Computed values

- rhombohedral SrCu₂Si (R3̄m): r²SCAN, for the best-conducting or the mean polarisation energy of the lowest plasmon for the best-conducting or the mean polarisation 2.67 eV
- rhombohedral Na₂Ca₂N (R3̄m): optB86b-vdW net moment 0.0 μB per atom
- trigonal BaMgCdAs₂ (P3m1): r²SCAN volume 27 Å³ per atom
- La2O2Se (I4/mmm), temperature: 300: Boltzmann equation in PET-MAD, on a structure that the potential relaxed and DFT didn't mean lattice thermal conductivity at 300 K by the Boltzmann equation in a learned potential 8.81 W/(m K), lattice thermal conductivity in its best direction at 300 K by the Boltzmann equation in a learned potential 11.46 W/(m K), lattice thermal conductivity in its worst direction at 300 K by the Boltzmann equation in a learned potential 3.52 W/(m K), ratio of the best direction's lattice thermal conductivity to the worst's at 300 K by the Boltzmann equation in a learned potential 3.26, mean lattice thermal conductivity with one isotope of each element at 300 K by the Boltzmann equation in a learned potential 8.93 W/(m K), mean width of the phonons, as a share of their frequency, at 300 K by the Boltzmann equation in a learned potential 1.5 %
- SnTe (R3m): rev-vdW-DF2 energy of formation -0.3 eV per atom [experimental value: SnTe (Fm-3m): formation enthalpy -60.7 kJ/mol (298 K)]
- Li4(BH4)Cl3 (Cc): r²SCAN largest coupling of a longitudinal thickness vibration 4.4 %, largest longitudinal piezoelectric strain coefficient 18.2 pC/N, largest longitudinal piezoelectric stress coefficient 0.28 C/m², largest transverse coefficient e31,f of a clamped film 0.38 C/m², largest longitudinal piezoelectric voltage coefficient 281.0 mV m/N, largest harvesting figure e31,f²/ε 2.4 GPa
- Ba2NF (R-3m): r²SCAN electronic permittivity by r2SCAN 4.88
- hexagonal SrCu (P6₃/mmc): rev-vdW-DF2 energy of formation -0.1 eV per atom
- tetragonal Sr₂MgWO₆ (I4/m): a calculation of effective masses (r²SCAN on HSE06's structure, without spin-orbit coupling) mean hole mass 2.21 mₑ, density-of-states mass of the electrons 3.06 mₑ, electron mass in the lightest direction 0.91 mₑ, electron mass in the heaviest direction 1.69 mₑ, electrons' distance to the next band at their edge 1.06 eV, density-of-states mass of the holes 8.34 mₑ
- tetragonal ThSbAs (I4/mmm): r²SCAN+rVV10 net moment 0.0 μB per atom
- monoclinic Nd₂Ti₂O₇ (P2₁/c): r²SCAN static permittivity 54 [experimental value: Nd2Ti2O7 (P21): static permittivity 36 (ceramic, microwave)]
- orthorhombic BaHgS₂ (Pmc2₁): r²SCAN+rVV10 density 6.01 g/cm³, energy above competing phases -24 meV/atom, cohesive energy 3.68 eV/atom [experimental value: density 5.92 g/cm³ (measured density)]
- trigonal La₂NiAuSn₂ (P3m1), compare: mixture: BEEF-vdW formation energy in BEEF-vdW -0.685 eV per atom, spread of the formation energy over BEEF-vdW's ensemble 0.104 eV per atom, spread of the energy above the mixture of its competing phases 15 meV per atom, share of the ensemble in which it lies below the mixture of its competing phases 0.0 %
- cubic Sr₃PbSe₃S (Pm3̄m): HSE06 energy of formation -1.9 eV per atom
- SrAg4Sb2 (R-3m): HSE06 calculated band gap 0.0 eV
- B2S3 (P1), gap: G0W0, wavelength: 589, thickness: 500: r²SCAN with independent particles and G0W0's gap, at 589 nm refractive index at 589 nm, if that lies below the direct gap 2.11, birefringence at 589 nm, if that lies below the direct gap 0.606
- Cs2GeCl6 (Fm-3m): r²SCAN+rVV10 energy of formation -1.7 eV per atom [experimental value: formation enthalpy -1451 kJ/mol, or -1.671 eV/atom (single crystal, 298 K)]
- defect chalcopyrite HgGa₂S₄: r²SCAN+rVV10 net moment 0.0 μB per atom
- Ti2Ni2In (P4/mbm): r²SCAN+rVV10 density 7.47 g/cm³, energy above competing phases 5 meV/atom, cohesive energy 4.91 eV/atom, states at Fermi level 0.52 per eV per atom
- orthorhombic CaAl₂Se₄ (Cccm): r²SCAN density 3.83 g/cm³, energy above competing phases 6 meV/atom, cohesive energy 4.17 eV/atom
- Ag10Te4Br3 (Cmcm): r²SCAN net moment 0.0 μB per atom
- tetragonal BaZrSe₂ (P4/mmm): r²SCAN ratio of the second-greatest to the greatest of the three principal plasma energies 0.36, mean ε2 of the transitions between bands from 800 to 2500 nm 8.0, mean absorption of a small sphere in water from 700 to 1350 nm 8.6 μm² per μm³, mean absorption of a small sphere in water from 400 to 700 nm 12.9 μm² per μm³
- defect chalcopyrite CdGa₂S₄ (I4̄): HSE06 calculated least direct gap 3.30 eV [experimental value: smallest direct gap 3.25 eV (thiogallate, 300 K, forbidden transition, optical)]
- tetragonal ScTiIr₅P₂ (P4/mmm), wavelength: 450, thickness: 10: PBEsol, from the optical spectrum plasma energy of the free electrons 3.52 eV
- rhombohedral RbPS₃ (R3m): r²SCAN+rVV10 density 2.47 g/cm³, energy above competing phases 76 meV/atom, cohesive energy 3.47 eV/atom
- Rb(AsF3)(BF4) (P213), gap: HSE06, wavelength: 193, thickness: 500: an independent-particle absorption spectrum (r²SCAN, shifted to HSE06's gap) calculated height of the onset of absorption above the band gap 0.02 eV, refractive index at 193 nm 1.54, birefringence at 193 nm 0.000
- orthorhombic VIrGe (Pnma), no spin: r²SCAN energy of formation -0.3 eV per atom
- Cs2I5Br (Cm): a fit to the RPA's screening (on r²SCAN's bands) inverse range of the screening 1.11 Å⁻¹
- orthorhombic LiSbN₂ (Pmc2₁): r²SCAN+rVV10 volume 13 Å³ per atom
- hexagonal BaHSBr (P6₃mc): HSE06 calculated least direct gap 4.95 eV
- rhombohedral NaRhS₂ (R3̄m): HSE06 calculated band gap 2.1 eV
- tetragonal CsCd₂AsI₂ (P4̄m2): r²SCAN+rVV10 net moment 0.0 μB per atom